r2SCAN run on ReB2-type WB2 in P63/mmc finished: magnetic moment = 0.00 μB per atom
r²SCAN0 run on BaBeH2F2 in Pnma finished: volume = 12.8 Å³ per atom
r2SCAN run on OsB in P-6m2, interstitial H finished: binding energy of one added H atom = -1.39 eV, volume that one added H atom takes up = 3.0 Å³, change of the cell's net moment with one H atom added = 0.00 μB
HSE06 run on SnSbF7 in P-1 finished: computed band gap = 4.63 eV
r²SCAN, against HSE06's band edges run on α-quartz silica, interstitial Cu finished: defect's donor level, below the conduction-band bottom = 1.72 eV, defect's acceptor level, above the valence-band top = 6.06 eV, defect's deepest level, from the nearer band edge = 1.72 eV
HSE06 run on Y3SnN in P63/mmc finished: computed band gap = 0.00 eV
r2SCAN run on Cs2Mg2(SO4)3 in P213, #198 finished: mean surface energy of the equilibrium shape = 0.53 J/m², flatness of the equilibrium shape = 1, elongation of the equilibrium shape = 1, sphericity of the equilibrium shape = 0.94, formation energy of a 5 nm particle = -2.055 eV per atom
r2SCAN run on Fe2RuRh3Sn2 in Pn-3m, #224 finished: formation energy = -0.29 eV per atom
r2SCAN run on NaAg3Ti4O12 in Im-3, #204 finished: formation energy = -2.16 eV per atom
the study of adsorption in HSE06 (starting from r²SCAN+rVV10's structures) run on Mg2HfTiN4 in C2, (101) surface finished: adsorption energy of CO by HSE06 = -0.78 eV
r2SCAN run on MnTi7O16 in P-1, #2, (2-12) surface (remark: with the H2O split) finished: adsorption energy of H2O on a metal or metalloid ion = -1.70 eV, adsorption energy of H2O on a metal or metalloid ion less that of NH3 = 0.26 eV
HSE06 run on LiFeSiO4 in Pnma, #62 finished: computed band gap = 4.00 eV